DFT results

According to PBEsol, MgSn2 (space group R32) has a volume of 24.6 Å³ per atom. At the r2SCAN+D4 level, beryllium telluride (space group #136) ([110] axis strained uniaxially by +1%) shows a volume of 23.6 Å³ per atom. At the vdW-DF-C09 level, Al₂NP (space group #160) ((0001) in-plane biaxial strain of -1.2%) shows a volume of 15.0 Å³ per atom. According to WC, MgIrCu₂ (space group #123) has a volume of 13.2 Å³ per atom. According to rMS-RPBEl, PtPb₂ (space group #225) has a volume of 25.5 Å³ per atom. According to WC, ordered GaP₀.₂₅As₀.₅Sb₀.₂₅ (space group #121) has a volume of 23.9 Å³ per atom. At the r2SCAN-L level, SrLaTi₂O₆ (space group #121) shows a volume of 12.1 Å³ per atom. At the PBEsol level, ordered Sc₀.₅Ga₀.₅N (space group #8) ([010] axis strained uniaxially by +1%) shows a volume of 12.4 Å³ per atom. According to PBEsol, CaMgTe₂ (space group #166) has a volume of 28.4 Å³ per atom. At the PET-OMAD-S+D3(BJ) (machine-learned potential) level, Rb2NaInI4 (space group P2/m) (-1.5% biaxial strain in the (100) plane) shows a volume of 39.0 Å³ per atom. According to WC, gold(III) phosphate (space group #15) has a volume of 14.7 Å³ per atom. According to BEEF-vdW, MgHfAs2 (space group R-3m) has a volume of 20.9 Å³ per atom.